With r2SCAN on HSE06 geometries, we obtain for an interstitial Mo atom in 4H-carborundum (4H polytype, charge +2, spin 1, about Cs symmetry, nucleus: Si with 4 C at 1.86 to 1.88 Å, 3.97 Å from the atom with the most spin) (remark: the ground state is unsure; the isotropic part lacks core polarization) a ²⁹Si a_iso of 6.02 MHz and an anisotropic ²⁹Si hyperfine constant b (A∥ = a + 2b) of 0.14 MHz. With r2SCAN on HSE06 geometries, we obtain for a Pt substitutional neighboring an In substitutional in diamond cubic elemental silicon (charge 0, spin 1/2, about Cs symmetry, nucleus: Si with 4 Si at 2.35 to 2.36 Å, 3.76 Å from the atom with the most spin, mean of 2 alike) (remark: the isotropic part lacks core polarization) a ²⁹Si a_iso of -21.5 MHz and an anisotropic ²⁹Si hyperfine constant b (A∥ = a + 2b) of -3.75 MHz. With DD-PBE0 on HSE06 geometries, we obtain for a Zr-for-Si substitution neighboring a C-for-Si substitution in alpha-quartz silicon(IV) oxide (charge -1, spin 1/2, about C1 symmetry, nucleus: Si with 4 O at 1.60 to 1.62 Å, 2.54 Å from the atom with the most spin) (remark: a lower, rearranged state exists; the isotropic part lacks core polarization) a ²⁹Si a_iso of -21.4 MHz and an anisotropic ²⁹Si hyperfine constant b (A∥ = a + 2b) of -2.02 MHz. With DD-PBE0 on HSE06 geometries, we obtain for an O-for-N substitution neighboring a Hf-for-Si substitution in β-trisilicon tetranitride (charge 0, spin 1/2, on the N site with 3 Si at a mean 1.73 Å, about Cs symmetry, nucleus: Si with 4 N at 1.68 to 1.76 Å, 2.95 Å from the atom with the most spin, mean of 2 alike) (remark: this charge is never the stable one; the isotropic part lacks core polarization) a ²⁹Si a_iso of -4.65 MHz and an anisotropic ²⁹Si hyperfine constant b (A∥ = a + 2b) of -3.50 MHz.